Calculated properties

MACE-MPA-0 (machine-learned potential) gives In6PAs5 [P3m1] a formation enthalpy of -0.24 eV atom⁻¹.
PET-OMAD-S (machine-learned potential) gives B5AlN3Sb3 [Pm, #6] a formation enthalpy of 0.16 eV atom⁻¹.
r2SCAN+D3(BJ)-ATM predicts that V2O5 [C2/m] has a formation enthalpy of -2.30 eV atom⁻¹. Experimentally, V2O5 (Pmmn) has a formation enthalpy of -1600 kJ/mol (298 K).
DFT (r2SCAN) gives Sn2Fe5VGe2 [Cm, #8] (remark: doubtful: it includes the strain energy of another functional's geometry) a formation enthalpy of 0.03 eV atom⁻¹.
rev-vdW-DF2 gives MoWO6 [P21/m, #11] (P21/m order with 0% unlike pairs) a formation enthalpy of -2.15 eV atom⁻¹.
DFT (r2SCAN) gives wurtzite GaP (remark: doubtful: it includes the strain energy of another functional's geometry) a formation enthalpy of -0.50 eV atom⁻¹. In the lab, GaP (cubic, F-43m) shows a formation enthalpy of -102 kJ/mol.
DFT-PBEsol gives AuInSb2 [P3m1, #156] a formation enthalpy of 0.10 eV atom⁻¹.
DFT-PBEsol gives Zn3CaO4 [P3m1, #156] a formation enthalpy of -1.78 eV atom⁻¹.